First-principles data

| Crystal | Case | Method | Remark | E − E_Pca2_1 [meV per formula unit] |
|---|---|---|---|---|
| antipolar orthorhombic Hf0.5Zr0.5O2 (Pbca) with 12.5 cat.% Gd, 6.25 cat.% Si and charge-compensating oxygen vacancies (3.12% of O sites) | relaxed lattice parameters and positions (zero stress), one Hf13Zr13Gd4Si2O62 SQS, no configurational averaging | PBEsol | not checked against measurements; a more distorted form of the stress-free polar phase is lower | 9.8 |
| tetragonal (P42/nmc) ZrO2 with Gd on 6.25% of the cation sites, Ce on 3.12% of the cation sites and compensating vacancies on 1.56% of the O sites | stress-free, one quasi-random Zr29Gd2CeO63 cell | r2SCAN+rVV10 | this method missed its lab check | -4.8 |
| antipolar orthorhombic (Pbca) HfO2 with Ce on 12.5% of the cation sites, with the dopants filling adjacent cation planes in turn, normal to the polar phase's a axis | stress-free, Hf28Ce4O64 cell | PBEsol | not checked against measurements | -10.9 |
| antipolar orthorhombic ZrO2 (Pbca) with 6.25 cat.% La, 3.12 cat.% Ce and charge-compensating oxygen vacancies (1.56% of O sites) | relaxed lattice parameters and positions (zero stress), one Zr29La2CeO63 SQS, no configurational averaging | PBEsol | not checked against measurements | -3.0 |
| non-polar orthorhombic (Pbcn) HfO2 with Y on 3.12% of the cation sites and Ta on 3.12% of the cation sites | stress-free, one quasi-random Hf30YTaO64 cell | PBEsol | not checked against measurements | 59.3 |
| t-ZrO2:Zn (P42/nmc) with 6.25% Zn on the cation sublattice and 3.12% charge-compensating V_O on the O sublattice | relaxed lattice parameters and positions (zero stress), one Zr30Zn2O62 SQS, no configurational averaging | LDA | the same calculation in r2SCAN+rVV10 missed its lab check | -32.1 |
| calcium and molybdenum co-doped tetragonal-phase HfO2 (P42/nmc), at 6.25% and 6.25% of cation sites, respectively | relaxed lattice parameters and positions (zero stress), one Hf28Ca2Mo2O64 SQS, no configurational averaging | r2SCAN | the same calculation in r2SCAN+rVV10 missed its lab check; the tetragonal cell is distorted, and is tetragonal only on average | 5.3 |
| cadmium-doped HfO2, monoclinic P21/c polymorph, 3.12% cation-site substitution, 1.56% of O sites vacant as compensation | relaxed lattice parameters and positions (zero stress), one Hf31CdO63 SQS, no configurational averaging | PBEsol | not checked against measurements | -58.4 |